Computed values

compound, space group, case, functional, remark, K_0 [GPa]
Hf1 Ta2 W8, C2/m, -, DFT-PBEsol, -, 273
YSc4AlN6, P3m1, -, DFT-HSE06, -, 213
Hg1 Li2 S2 Se2 Sn1, Fmm2, -, DFT (LDA), -, 41
ordered ZnSe₀.₈Te₀.₂, R3m, -, SevenNet-0 (machine-learned potential), -, 54
Pt5Sn2, P4/mmm, -, PET-OMat-S (machine-learned potential), -, 170
Na2ScSbTe4, P2/m, -, DFT-r2SCAN, -, 33
BiSb3P4S4, P1, -, r2SCAN+D3(BJ), -, 20
Ag2 Al1 Y1, Fm3̄m, -, DFT (LDA), -, 112
Co3PdPt2, Amm2, -, EAM (force field), -, 219
Pt4 Sb6 Sr1, C2/c, -, MACE-MPA-0 (machine-learned potential), -, 84
Au1 O2 Sc1, R3̄m, in the unit cell of AgScO₂, DFT-r2SCAN, -, 147
Al1 Ta1 Ti2, P4/mmm, -, EAM (force field), doubtful: it relaxed to a cell whose proportions differ from the given one's by over 8%, 97